Molybdenum substituting for tungsten in WZrLi2O6 (R3, rhombohedral) (1 of 4 replaced) was studied in DFT-PBEsol, where its substitution energy equals 0.95 eV.

Iron substituting for gallium in AlGaIn2N4 (P21, monoclinic) (1 of 4 replaced) was studied in DFT-PBEsol, where its substitution energy equals 2.08 eV.

Indium substituting for lithium (next to 4 Ag and 4 Li) in BiPbAg2Li4 (R3m, rhombohedral) (1 of 16 replaced) was studied in DFT (LDA) (remark: doubtful: it includes the strain energy of another functional's geometry), where its substitution energy equals 1.00 eV.

Sb substituting for Zn (site 2 of 2) in CdZnTe2 (P1) (1 in 8) was studied in DFT (r2SCAN), where its substitution energy equals 2.52 eV.

Oxygen substituting for carbon (site 2 of 2) in Hf4C3N (R-3m, rhombohedral) (1 of 12 replaced) was studied in DFT-PBE (remark: doubtful: it includes the strain energy of another functional's geometry), where its substitution energy equals -3.34 eV.

Si substituting for N (next to 1 Ge and 3 Zn) in ZnGeN2 (R3m) (under -0.8% of biaxial strain in the (0001) plane (on the ordered crystal's own axes), 1 in 14) was studied in PBE+D3 (remark: doubtful: it includes the strain energy of another functional's geometry), where its substitution energy equals 4.67 eV.

Within PET-OMat-S (machine-learned potential), bismuth substituting for calcium in MgCaF4 (P4/mmm, tetragonal) (1 of 4 replaced) is found to have a substitution energy of 7.42 eV.

Phosphorus substituting for oxygen in OsO2 (P42/mnm, tetragonal) (1 of 16 replaced) was studied in DFT-PBEsol, where its substitution energy equals 3.32 eV.

Within r2SCAN+rVV10, carbon substituting for nitrogen (site 1 of 3) in ordered Hf0.2Zr0.8N (C2/m, monoclinic) (1 of 15 replaced) (remark: doubtful: it includes the strain energy of another functional's geometry) is found to have a substitution energy of 1.64 eV.

Within PET-OMat-S (machine-learned potential), tungsten substituting for molybdenum (site 1 of 2) in MoN (P63/mmc, hexagonal) (doped at 1 in 16, biaxially strained by -0.8% in the (0001) plane) is found to have a substitution energy of 0.17 eV.

Within DFT-PBE, chlorine substituting for sulfur (site 2 of 4) in SnZnCs6S6 (Cm, monoclinic) (1 of 12 replaced) (remark: doubtful: it includes the strain energy of another functional's geometry) is found to have a substitution energy of -0.35 eV.

Tin substituting for arsenic in FeLiAs (P4/nmm, tetragonal) (1 of 8 replaced) was studied in DFT-PBE (remark: doubtful), where its substitution energy equals 1.51 eV.

Within r2SCAN+D3(BJ)-ATM, zinc substituting for aluminum (site 1 of 2) in NbTaAl2O8 (Cm, monoclinic) (1 of 6 replaced) (remark: doubtful: it includes the strain energy of another functional's geometry) is found to have a substitution energy of 6.49 eV.

Arsenic substituting for oxygen (site 3 of 3) in ordered Sn0.75Ge0.25O2 (Immm, orthorhombic) (1 of 16 replaced) was studied in r2SCAN+D3(BJ) (remark: doubtful: it includes the strain energy of another functional's geometry), where its substitution energy equals 7.44 eV.

Within PET-OMat-S (machine-learned potential), cobalt substituting for manganese in Mn2KAs2 (I4/mmm, tetragonal) (1 of 10 replaced) is found to have a substitution energy of -0.20 eV.

Aluminum substituting for germanium in MoWGe2Si2 (Cmmm, orthorhombic) (1 of 12 replaced) was studied in DFT-PBE, where its substitution energy equals -0.63 eV.

Within MACE-MPA-0 (machine-learned potential), phosphorus substituting for selenium (site 2 of 2) in Cd3SeTe2 (P3m1, trigonal) (1 of 6 replaced) is found to have a substitution energy of 1.25 eV.

Within DFT (LDA), antimony substituting for selenium (site 1 of 3) in SnHfSSe3 (P3m1, trigonal) (1 of 12 replaced) (remark: doubtful: it includes the strain energy of another functional's geometry) is found to have a substitution energy of 2.24 eV.

Within DFT (LDA), iridium substituting for platinum in L12 Cu3Pt (1 of 8 replaced) (remark: doubtful: it includes the strain energy of another functional's geometry) is found to have a substitution energy of 1.15 eV.

Within r2SCAN+rVV10, gold substituting for nickel in Al3CuNiPt (R3m, rhombohedral) (1 of 4 replaced) is found to have a substitution energy of -0.09 eV.

Within DFT-PBE, Cl substituting for Se in PtSeTe (P3m1) (1 in 9) (remark: doubtful: it includes the strain energy of another functional's geometry) is found to have a substitution energy of 0.19 eV.

Within DFT-PBEsol, tin substituting for aluminum (4-fold site) in a sheet of Al2CuS4 (1 of 8 replaced) is found to have a substitution energy of 2.12 eV.

Niobium substituting for vanadium in CoVSi (I-4m2, tetragonal) (ε_biaxial = -1%, strain plane (001) in the ordered-cell basis, doping level 1/8) was studied in DFT-PBEsol, where its substitution energy equals 0.04 eV.

Within DFT-PBEsol, Fe substituting for Ga (site 1 of 3) in Ga3AlAs4 (Pm) (1 in 12) is found to have a substitution energy of 1.97 eV.

Within DFT (r2SCAN), antimony substituting for silicon in FeB-type TiSi (Pnma, orthorhombic) (1 of 16 replaced) (remark: doubtful: it includes the strain energy of another functional's geometry) is found to have a substitution energy of 1.91 eV.

Within DFT (r2SCAN), arsenic substituting for silicon in TiGeSi (F222, orthorhombic) (1 of 12 replaced) is found to have a substitution energy of -0.18 eV.

Selenium substituting for antimony (site 2 of 2) in Ga3AsSb2 (P3m1, trigonal) (1 of 8 replaced) was studied in DFT-PBE (remark: doubtful: it includes the strain energy of another functional's geometry), where its substitution energy equals -0.23 eV.

Lanthanum substituting for zirconium in TiZrBa2O6 (P4mm, tetragonal) (1 of 4 replaced) was studied in DFT-PBE (remark: doubtful), where its substitution energy equals 3.59 eV.

Within DFT-PBE, F substituting for O (site 3 of 3) in beta-Ga2O3 (C2/m) (1 in 18) (remark: doubtful: it includes the strain energy of another functional's geometry) is found to have a substitution energy of 0.37 eV.

Iodine substituting for tellurium (next to 1 Cd and 3 Hg) in Cd2HgSTe2 (P3m1, trigonal) (1 of 8 replaced) was studied in DFT (LDA) (remark: doubtful: it includes the strain energy of another functional's geometry), where its substitution energy equals -0.09 eV.

C substituting for N in LiCa3MgB3N6 (R-3m) (1 in 12) was studied in DFT (r2SCAN), where its substitution energy equals 4.13 eV.

Within DFT-PBEsol, lead substituting for arsenic (next to 3 Hf and 6 Ru) in Ru3Hf3As2P (P3, trigonal) (1 of 6 replaced) is found to have a substitution energy of 2.72 eV.